Computed values

adsorbed CH3CH2I on the ruthenium (0001) surface already bearing 1.9 methylcyclopentadienyl groups per square nanometer, 1.59 nm² surface supercell
functional: optB88-vdW//rev-vdW-DF2
remark: the same calculation in rev-vdW-DF2 missed its lab check on clean surfaces
E_ads (negative if bound): -1.21 eV

Ge(100)-(2×1) with one OH and one H on each dimer (OH all on the same side of the row) and adsorbed Cl2, undissociated, 0.78 molecules/nm²
functional: RPBE-D3//r2SCAN+rVV10
remark: not checked against measurements; at best metastable, as a reacted form is lower in r2SCAN+rVV10
adsorption energy E_ads (negative = exothermic): -0.40 eV

CH3CH(CH3)OH adsorbed on Mo(110) with a precoverage of 3.6 PF3 nm⁻², 1.12 nm² surface supercell
functional: optB88-vdW//rev-vdW-DF2
remark: the same calculation in rev-vdW-DF2 missed its lab check on clean surfaces
E_ads (negative if bound): -1.54 eV
ΔE_ads relative to the clean surface (positive = weaker adsorption): -0.46 eV

CuCl adsorbate on the Al termination of θ-CuAl2(001) with an existing hydrogen adlayer of 19.2 atoms nm⁻², 1.46 nm² surface supercell
functional: optB88-vdW//rev-vdW-DF2
remark: the same calculation in rev-vdW-DF2 missed its lab check on clean surfaces
E_ads (negative if bound): -3.60 eV

SiH2I2 adsorbate on a tetragonal WSi2(112) slab with Si termination and a pre-existing Si adlayer of 14.5 atoms/nm², 1.24 nm² surface supercell
functional: r2SCAN+rVV10//rev-vdW-DF2
remark: the same calculation in rev-vdW-DF2 missed its lab check on clean surfaces; the surface itself rearranges; the layer rearranges into a lower form than its reference; an adsorbed state may be short-lived; the search may have missed a lower arrangement of the layer
E_ads (negative if bound): -0.85 eV
ΔE_ads relative to the clean surface (positive = weaker adsorption): -0.19 eV

MeOH adsorbed on GaN(10-10), with one NH2 on each top Ga and one H on each top N, coverage 1.01 per nm², intact
functional: ωB97M-V//r2SCAN+rVV10
remark: not checked against measurements
adsorption energy E_ads (negative = exothermic): -0.59 eV

atom of chlorine bound to the silicon-terminated (10-12) face of NbSi2 already covered with 6.5 bromine atoms per square nanometer, 1.53 nm² surface supercell
functional: rev-vdW-DF2
remark: this method missed its lab check on clean surfaces; the surface itself rearranges
E_ads (negative if bound): -3.00 eV
ΔE_ads relative to the clean surface (positive = weaker adsorption): 0.73 eV

hexafluorobutadiene adsorbed on Si(100)-(2×1), with one F on each dimer atom, undissociated, 0.85 molecules/nm²
functional: RPBE-D3//r2SCAN+rVV10
remark: not checked against measurements; at best metastable, as a reacted form is lower in r2SCAN+rVV10
adsorption energy E_ads (negative = exothermic): -0.08 eV

Ru(C6H6)(chd) adsorbed on Al-terminated RuAl(100) precovered with 6.2 CH3 per nm², 1.61 nm² cell, chd: 1,3-cyclohexadiene
functional: r2SCAN+rVV10//rev-vdW-DF2
remark: the same calculation in rev-vdW-DF2 missed its lab check on clean surfaces
E_ads (negative if bound): -0.88 eV
ΔE_ads relative to the clean surface (positive = weaker adsorption): -0.21 eV

GaMe3 adsorbed on bare zinc-blende ZnS(110), undissociated, 0.82 molecules/nm²
functional: HSE06-D3//r2SCAN+rVV10
remark: the same calculation in r2SCAN+rVV10 missed its lab check
adsorption energy E_ads (negative = exothermic): -1.10 eV

SiCl4 adsorbed on Si-terminated PtSi(011) (axes b < a < c) precovered with 3.8 CH3 per nm², 1.58 nm² surface supercell
functional: optB88-vdW//rev-vdW-DF2
remark: the same calculation in rev-vdW-DF2 missed its lab check on clean surfaces
E_ads (negative if bound): -0.59 eV
ΔE_ads relative to the clean surface (positive = weaker adsorption): -0.08 eV

acetylacetone (enol) adsorbed on bare rutile GeO2(110), coverage 0.93 per nm², intact
functional: HSE06-D3//r2SCAN+rVV10
remark: depends on the slab's thickness; at best metastable, as a reacted form is lower in r2SCAN+rVV10
adsorption energy E_ads (negative = exothermic): -1.75 eV

AlCl3 adsorbed on Al/Ni-terminated NiAl(110) precovered with 3.0 (EtCp) per nm², 1.64 nm² surface supercell
functional: RPBE//rev-vdW-DF2
remark: the same calculation in rev-vdW-DF2 missed its lab check on clean surfaces
E_ads (negative if bound): -0.16 eV

WF6 adsorbed on chlorinated α-Al2O3(0001), with 5.1 terminal Cl and 5.1 bridging OH per nm², coverage 0.73 per nm², intact
functional: r2SCAN+rVV10
remark: not checked against measurements; at best metastable, as a reacted form is lower in r2SCAN+rVV10
adsorption energy E_ads (negative = exothermic): -0.26 eV

CO adsorbed on bare GaSb(110), coverage 0.63 per nm², intact
functional: r2SCAN+rVV10
remark: this method missed its lab check
adsorption energy E_ads (negative = exothermic): -0.52 eV

TiCpCl3 adsorbed on Si-terminated C54-TiSi2(111) precovered with 13.9 H per nm², 1.36 nm² surface supercell
functional: RPBE//rev-vdW-DF2
remark: the same calculation in rev-vdW-DF2 missed its lab check on clean surfaces; the surface itself rearranges; may include a further rebuilding of the surface
E_ads (negative if bound): 0.33 eV
ΔE_ads relative to the clean surface (positive = weaker adsorption): -0.03 eV

cyclo[C(CHCH3)CHCHCHCH] adsorbed on Ru/Si-terminated CsCl-type RuSi(110) precovered with 12.3 Si per nm², 0.97 nm² cell
functional: r2SCAN+rVV10//rev-vdW-DF2
remark: the same calculation in rev-vdW-DF2 missed its lab check on clean surfaces
E_ads (negative if bound): -1.79 eV

acetic acid adsorbed on fluorinated monoclinic ZrO2(001), with 7.5 bridging F per nm², undissociated, 0.93 molecules/nm²
functional: HSE06-D3//r2SCAN+rVV10
remark: not checked against measurements
adsorption energy E_ads (negative = exothermic): -1.53 eV

InMe3 adsorbed on bare amorphous HfO2, undissociated, 0.84 molecules/nm²
functional: ωB97M-V//r2SCAN+rVV10
remark: not checked against measurements; one small patch, and a learned potential made the glass; at best metastable, as a reacted form is lower in r2SCAN+rVV10
adsorption energy E_ads (negative = exothermic): -1.88 eV

Ir(C2H4)2(acac) adsorbed on Ir(211) precovered with 1.6 acac per nm², 1.82 nm² cell, acac: acetylacetonate
functional: rev-vdW-DF2
remark: this method missed its lab check on clean surfaces; the layer has a lower arrangement that the search missed; the search may have missed a lower arrangement of the layer
E_ads (negative if bound): -2.32 eV

Si2H6 on bare beta-Si3N4(0001), undissociated, 0.67 molecules/nm²
functional: HSE06-D3//r2SCAN+rVV10
remark: not checked against measurements; the surface is metastable, as it has a lower form; at best metastable, as a reacted form is lower in r2SCAN+rVV10
adsorption energy E_ads (negative = exothermic): -1.37 eV

NO adsorbed on Rh(111) with a precoverage of 3.0 CH2CHCH2 nm⁻², 1.01 nm² surface supercell
functional: optB88-vdW//rev-vdW-DF2
remark: the same calculation in rev-vdW-DF2 missed its lab check on clean surfaces
E_ads (negative if bound): -2.68 eV
ΔE_ads relative to the clean surface (positive = weaker adsorption): -0.08 eV

SiCl4* on Si-terminated Mo3Si(110) precovered with 8.9 Si*/nm², 1.35 nm² surface supercell
functional: RPBE//rev-vdW-DF2
remark: the same calculation in rev-vdW-DF2 missed its lab check on clean surfaces
E_ads (negative if bound): 0.25 eV
ΔE_ads relative to the clean surface (positive = weaker adsorption): -0.05 eV

MoF5* on Si-terminated tetragonal MoSi2(112) with Mo* preadsorbed at 19.4 nm⁻², 1.24 nm² surface supercell
functional: rev-vdW-DF2
remark: this method missed its lab check on clean surfaces; the surface itself rearranges; an adsorbed state may be short-lived; it may split as it lands
E_ads (negative if bound): -6.05 eV
ΔE_ads relative to the clean surface (positive = weaker adsorption): -3.30 eV

EtOH adsorbed on 4H-SiC(000-1), with one H on each top C atom, undissociated, 1.02 molecules/nm²
functional: RPBE-D3//r2SCAN+rVV10
remark: not checked against measurements
adsorption energy E_ads (negative = exothermic): -0.33 eV

CoCp(CO)2 adsorbed on bare TiN(111), ending in Ti, undissociated, 1.08 molecules/nm²
functional: r2SCAN+rVV10
remark: this method missed its lab check; partly dissociated, with a bond stretched by over 18%; may include a change of the slab's magnetic state; the slab's magnetism is unchecked; the slab's magnetism is probably much exaggerated
adsorption energy E_ads (negative = exothermic): -7.81 eV

CH3CN* on Si-terminated CoSi2(111) precovered with 16.1 Si*/nm², 1.12 nm² surface supercell
functional: r2SCAN+rVV10//rev-vdW-DF2
remark: the same calculation in rev-vdW-DF2 missed its lab check on clean surfaces
E_ads (negative if bound): -1.10 eV
ΔE_ads relative to the clean surface (positive = weaker adsorption): 0.41 eV

ZrCp(NMe2)3 adsorbed on hydroxylated wurtzite ZnO(0001), with 5.6 bridging OH per nm², coverage 0.92 per nm², intact
functional: rev-vdW-DF2//r2SCAN+rVV10
remark: not checked against measurements; partly dissociated, with a bond stretched by over 18%; the slab has an unscreened polarization field; a bond of the surface opens
adsorption energy E_ads (negative = exothermic): -1.95 eV

N(CH3)2-precovered (3.9 nm⁻²), Si-terminated TaSi2(10-12) with adsorbed SiH3N(CH3)2, 1.53 nm² surface supercell
functional: optB88-vdW//rev-vdW-DF2
remark: the same calculation in rev-vdW-DF2 missed its lab check on clean surfaces; an adsorbed state may be short-lived; it may split as it lands
E_ads (negative if bound): -0.52 eV

acetic acid adsorbed on hydroxylated tetragonal SrTiO3(001), SrO-ended, with 3.3 OH that bridge two Sr and 3.3 lattice OH per nm², undissociated, 0.83 molecules/nm²
functional: r2SCAN+rVV10
remark: not checked against measurements; the real surface's reconstruction is left out; the surface is metastable, as it has a lower form; at best metastable, as a reacted form is lower in r2SCAN+rVV10; a bond of the surface opens
adsorption energy E_ads (negative = exothermic): -1.39 eV

aniline adsorbed on α-quartz SiO2(10-10) with 7.6 vicinal silanols per nm², undissociated, 0.76 molecules/nm²
functional: RPBE-D3//r2SCAN+rVV10
remark: the same calculation in r2SCAN+rVV10 missed its lab check
adsorption energy E_ads (negative = exothermic): -0.69 eV

SiH4/CO-covered δ-Ni2Si(100) (b < a < c, Ni-terminated, 5.7 CO/nm²), 1.05 nm² surface supercell
functional: RPBE//rev-vdW-DF2
remark: the same calculation in rev-vdW-DF2 missed its lab check on clean surfaces; the layer rearranges into a higher form than its reference, and a lower one may exist; it may split as it lands
E_ads (negative if bound): -0.61 eV
ΔE_ads relative to the clean surface (positive = weaker adsorption): 0.49 eV